{"compound": "ZnIn2TeS3", "space_group": "P2/m", "system": "600 K", "method": "r2SCAN+rVV10", "cubic-to-harmonic force ratio in percent at classical thermal displacements": 28, "Γ_4ph as a percentage of Γ_total for heat-carrying phonons": 16, "percentage contribution of tunneling to thermal conductivity": 9}
{"compound": "SrMnPF", "space_group": "P4/nmm", "system": "300 K", "method": "r2SCAN meta-GGA", "cubic-to-harmonic force ratio in percent at classical thermal displacements": 20, "Γ_4ph as a percentage of Γ_total for heat-carrying phonons": 7, "percentage contribution of tunneling to thermal conductivity": 2}
{"compound": "Cs2Sr2BiSb", "space_group": "P4mm", "system": "300 K", "method": "r2SCAN+rVV10", "cubic-to-harmonic force ratio in percent at classical thermal displacements": 22, "Γ_4ph as a percentage of Γ_total for heat-carrying phonons": 19, "percentage contribution of tunneling to thermal conductivity": 6}
{"compound": "SrTb2O4", "space_group": "Pnma", "system": "300 K", "method": "r2SCAN meta-GGA", "cubic-to-harmonic force ratio in percent at classical thermal displacements": 15, "Γ_4ph as a percentage of Γ_total for heat-carrying phonons": 11, "percentage contribution of tunneling to thermal conductivity": 11}
{"compound": "palmierite-type barium orthovanadate", "system": "300 K", "method": "r2SCAN meta-GGA", "cubic-to-harmonic force ratio in percent at classical thermal displacements": 16, "Γ_4ph as a percentage of Γ_total for heat-carrying phonons": 40, "percentage contribution of tunneling to thermal conductivity": 34}
{"compound": "cobalt diphosphide", "space_group": "P2_1/c", "system": "300 K", "method": "r2SCAN meta-GGA", "cubic-to-harmonic force ratio in percent at classical thermal displacements": 12, "Γ_4ph as a percentage of Γ_total for heat-carrying phonons": 4, "percentage contribution of tunneling to thermal conductivity": 0.00}
{"compound": "CaYAsSe", "space_group": "R3m", "system": "300 K", "method": "r2SCAN+rVV10", "cubic-to-harmonic force ratio in percent at classical thermal displacements": 17, "Γ_4ph as a percentage of Γ_total for heat-carrying phonons": 10, "percentage contribution of tunneling to thermal conductivity": 1}
{"compound": "BaLa2IrO6(O2)", "space_group": "P2/m", "system": "300 K", "method": "r2SCAN meta-GGA", "cubic-to-harmonic force ratio in percent at classical thermal displacements": 16, "Γ_4ph as a percentage of Γ_total for heat-carrying phonons": 10, "percentage contribution of tunneling to thermal conductivity": 8}
{"compound": "LiLa2SbO6", "space_group": "P21/c", "system": "at 300 K", "method": "r2SCAN meta-GGA", "cubic-to-harmonic force ratio in percent at classical thermal displacements": 15, "Γ_4ph as a percentage of Γ_total for heat-carrying phonons": 7, "percentage contribution of tunneling to thermal conductivity": 14}
{"compound": "BiGaO3", "space_group": "Pcca", "system": "600 K", "method": "r2SCAN meta-GGA", "cubic-to-harmonic force ratio in percent at classical thermal displacements": 22, "Γ_4ph as a percentage of Γ_total for heat-carrying phonons": 21, "percentage contribution of tunneling to thermal conductivity": 36}
{"compound": "AlPSeS3", "space_group": "P1", "system": "600 K", "method": "r2SCAN meta-GGA", "cubic-to-harmonic force ratio in percent at classical thermal displacements": 22, "Γ_4ph as a percentage of Γ_total for heat-carrying phonons": 20, "percentage contribution of tunneling to thermal conductivity": 3}
{"compound": "BaMgSe2", "space_group": "Pnma", "system": "300 K", "method": "r2SCAN+rVV10", "cubic-to-harmonic force ratio in percent at classical thermal displacements": 20, "Γ_4ph as a percentage of Γ_total for heat-carrying phonons": 11, "percentage contribution of tunneling to thermal conductivity": 15}